Computed values

crystal, space group, functional, remark, ΔHf [eV atom⁻¹]
YZr2Au, P4mm, LDA, -, -0.3
Hf5Ni3, P4/mmm, WC, doubtful: it includes the strain energy of another functional's geometry, -0.3
B2NP, P-4m2, r2SCAN, -, -0.4
Ba2MgCaSe4, P2/m, SevenNet-l3i5 (machine-learned potential), -, -1.8
Si4As7N, R3, PBEsol, -, 0.1
Ta2NbV2N5, P3m1, PET-OMAD-S (machine-learned potential), -, -1.3
Rh5CuAl4, P4/mmm, r2SCAN, -, -1.0
MoAgNi2, Pmm2, r2SCAN, -, 0.3
Mo3HfCN3, P4mm, AM05, doubtful: it includes the strain energy of another functional's geometry, -0.5
CaCrOTe, Pmn2_1, HSE06, doubtful, -1.6
InAsS, P2_1/m, LDA, -, -0.4
YMoSn, P4/nmm, SevenNet-l3i5 (machine-learned potential), doubtful: it relaxed to a cell whose proportions differ from the given one's by over 8%, -0.2
MnFeIn2, Fm-3m, PET-OMat-S (machine-learned potential), -, 0.3
Sc2SbO2, I4/mmm, r2SCAN, -, -2.8
BeCdZn2S4, Cm, r2SCAN, -, -1.0
NbMo3C2N2, P-3m1, optB88-vdW, doubtful: it includes the strain energy of another functional's geometry, -0.5
Y2CuZnSb2O2, P-4m2, HSE06, -, -1.8
FrAg3S2, P-3m1, LDA+SOC, -, -0.4
MgCd3Se4, P-43m, HSE06, doubtful: it includes the strain energy of another functional's geometry, -0.9
MnIrCo4, F-43m, r²SCAN+rVV10, doubtful: it includes the strain energy of another functional's geometry, -0.1
MgZn4O5, R-3m, PBEsol, -, -1.6
Ag2CdSiSe4, I-42m, SevenNet-l3i5+D3(BJ) (machine-learned potential), -, -0.3
Na2AlGaSe4, I-42m, r²SCAN+SOC, -, -1.1
AgAlSiSe4, I-4, vdW-DF3-opt1, -, -0.5
Cu2Sc2STe3, C2, LDA, -, -0.9
Hf2CuRh, P4/mmm, r²SCAN+rVV10, doubtful: it includes the strain energy of another functional's geometry, -0.5
Cu2MgSiS4, I-42m, r2SCAN, -, -0.9
FeNiSi2, P4/mmm, mBEEF, -, -0.3
Sc5BN6, P2/m, r2SCAN, -, -1.5
Pb4CdSe5, R-3m, optB88-vdW, doubtful: it includes the strain energy of another functional's geometry, -0.6
Cd4ZnTe5, R3m, WC, -, -0.2
K2Li2SrP2, R-3m, PBEsol+D3(BJ), doubtful: it includes the strain energy of another functional's geometry, -0.7